Crystal; Symmetry; Method; Phonon-limited resistivity at 300 K along the most conductive direction (r2SCAN) [uOhm cm]; Resistivity ratio of the least conductive to the most conductive direction at the r2SCAN level; r2SCAN electron-phonon resistivity at 77 K in the Ziman approximation [uOhm cm]; Phonon-limited temperature coefficient of resistivity α (r2SCAN, 300 K) [% per K]; Drude relaxation time at 300 K (r2SCAN) [fs]; r2SCAN plasma frequency [eV]
Hf2Si3; Pmmn; r2SCAN; 15.69; 2.64; 2.40; 0.395; 14.8; 3.99
V2NH; P-3m1; r2SCAN; 18.84; 1.33; 1.86; 0.431; 5.7; 6.19